Simulation summary

We ran ωB97M-V//ωB97X-D3(BJ) on gaseous ZrF4(SMe2) (name: (dimethyl sulfide)tetrafluorozirconium) (remark: not checked against measurements) and found that its vertical ionization energy is 10.22 eV, its adiabatic ionization potential (cation consists of loosely bound fragments) is 8.99 eV and its AEA (anion consists of loosely bound fragments) is 0.61 eV.